hybrid DFT (HSE06) gives the V_Cd⁰ defect (site 4 of 5) in Cd5HgSeTe5 (No. 156) (36-site supercell) (remark: doubtful) a total magnetic moment per cell of 0.500 Bohr magnetons and a maximum site-projected spin moment of 0.081 Bohr magnetons.
r²SCAN+D4 predicts that the V_In⁰ defect (4-fold site) in MgCdIn4O8 (No. 160) (28-site supercell) has a total magnetic moment per cell of 3 Bohr magnetons and a maximum site-projected spin moment of 0.571 Bohr magnetons.
LDA+U gives the Ga_V defect (site 4 of 4) in VOF2 (No. 1) (1 out of 12) a total magnetic moment per cell of 10 Bohr magnetons and a maximum site-projected spin moment of 1.632 Bohr magnetons.
DFT (PBEsol) predicts that Fe substituting for Zn in Ba2CoZnN (P4/mmm) (1 in 6) (remark: doubtful) has a total magnetic moment per cell of 2.146 Bohr magnetons.
BEEF-vdW predicts that the Au_Mg defect in Mg2CdZn2O5 (No. 119) (1 out of 10) has a total magnetic moment per cell of 1.002 Bohr magnetons and a maximum site-projected spin moment of 0.254 Bohr magnetons.
TASK gives a vanadium-on-Mo substitution in molybdite (MoO3) (dopant: V, 12.5%) (remark: doubtful: the moment doesn't fit the electron count, so bands are partly filled on this k-mesh) a total magnetic moment per cell of 0.875 Bohr magnetons and a maximum site-projected spin moment of 0.395 Bohr magnetons.
EV93 gives the Ge_Al defect in MnFe2Al (No. 139) (1 out of 8) (remark: doubtful) a total magnetic moment per cell of 0.351 Bohr magnetons and a maximum site-projected spin moment of 2.412 Bohr magnetons.
DFT (PBEsol) gives a neutral Cu interstitial in Fr2AgF6 (Fm-3m) (36-atom cell) (remark: doubtful: the cells may be in different spin or electronic states, so their differences needn't come from the stated change) a total magnetic moment per cell of 3 Bohr magnetons.
DFT (LDA) gives the As_Se defect in NaHSe (No. 40) (1 out of 16) a total magnetic moment per cell of 1 Bohr magnetons and a maximum site-projected spin moment of 0.352 Bohr magnetons.
DFT (r2SCAN) predicts that the V_Zr⁰ defect in ordered Zr0.5Ti0.5Zn2 (No. 216) (24-site supercell) (remark: doubtful) has a total magnetic moment per cell of 8.341 Bohr magnetons.
HSE06+D3(BJ) gives the Pb_In defect (site 1 of 2) in In2Ga2SeTe3 (No. 156) (1 out of 8) (remark: doubtful) a total magnetic moment per cell of 0.500 Bohr magnetons and a maximum site-projected spin moment of 0.130 Bohr magnetons.
DFT (LDA) gives the V_Cd⁰ defect (site 2 of 2) in Cd2Zn4SeTe5 (No. 156) (36-site supercell) (remark: doubtful) a total magnetic moment per cell of 0.153 Bohr magnetons and a maximum site-projected spin moment of 0.032 Bohr magnetons.
DFT (PBEsol) predicts that Hf substituting for Mn in MnAl (Pm-3m) (1 in 16) (remark: doubtful) has a total magnetic moment per cell of 25.74 Bohr magnetons.
r²SCAN+D4 predicts that Se substituting for Cl in CsICl6 (R-3m) (1 in 24) has a total magnetic moment per cell of 1 Bohr magnetons and a maximum site-projected spin moment of 0.390 Bohr magnetons.
r²SCAN+D4 predicts that the S_I defect (site 3 of 6) in MgI2 (No. 156) (1 out of 24) has a total magnetic moment per cell of 1 Bohr magnetons and a maximum site-projected spin moment of 0.582 Bohr magnetons.
r²SCAN+rVV10 gives the Br_O defect in CdI2-type NiO2 (dopant: Br, 16.7%) a total magnetic moment per cell of 1 Bohr magnetons and a maximum site-projected spin moment of 0.355 Bohr magnetons.
GAM predicts that Bi substituting for Te (site 1 of 2) in Mg3Zn3Se4Te2 (P3m1) (1 in 6) (remark: doubtful: the moment doesn't fit the electron count, so bands are partly filled on this k-mesh) has a total magnetic moment per cell of 0.556 Bohr magnetons and a maximum site-projected spin moment of 0.134 Bohr magnetons.
DFT (r2SCAN) gives the In_Be defect in wurtzite BeO (No. 186) (1 out of 18) a total magnetic moment per cell of 0.995 Bohr magnetons and a maximum site-projected spin moment of 0.301 Bohr magnetons.
hybrid DFT (HSE06) predicts that the V_Ga⁰ defect (site 4 of 6) in Ga3NPAs (No. 156) (36-site supercell) (remark: doubtful) has a total magnetic moment per cell of 1 Bohr magnetons.
r²SCAN+rVV10 predicts that the Co_Rh defect in BiRhF6 (No. 148) (1 out of 4) has a total magnetic moment per cell of 3.996 Bohr magnetons and a maximum site-projected spin moment of 3.093 Bohr magnetons.
hybrid DFT (HSE06) predicts that the Zn_Ni defect in NiAl2O4 (No. 141) (1 out of 4) has a total magnetic moment per cell of 6 Bohr magnetons and a maximum site-projected spin moment of 1.773 Bohr magnetons.
DFT (PBEsol) gives the Sb_Mo defect (5-fold site) in TlMo2O2Cl7 (No. 2) (1 out of 8) a total magnetic moment per cell of 7 Bohr magnetons.
RS-DDH predicts that the V_As⁰ defect (site 3 of 6) in InAl2As3 (No. 156) (36-site supercell) (remark: doubtful) has a total magnetic moment per cell of 1 Bohr magnetons.
PBEsol+SOC predicts that a neutral Hf vacancy in Zn2HfO4 (Imma) (28-atom cell) has a total magnetic moment per cell of 3.998 Bohr magnetons, a maximum site-projected spin moment of 0.604 Bohr magnetons and a largest magnitude of the atomic orbital moment μL of 0.005 Bohr magnetons.